First-principles data

monoclinic PtRh$_6$Fe$_2$ (space group C2/m) / HSE06 hybrid DFT / theoretical band gap: 0.00 eV
tetragonal Mo$_2$Y$_2$O$_7$ (space group I4$_1$/a) / HSE06 hybrid DFT / theoretical band gap: 0.96 eV
monoclinic Ni$_2$BiK$_3$O$_6$ (space group C2/m) / HSE06 hybrid DFT / theoretical band gap: 2.82 eV
hexagonal PaS$_2$ (space group P$\bar{6}$2m) / HSE06 hybrid DFT / theoretical band gap: 0.00 eV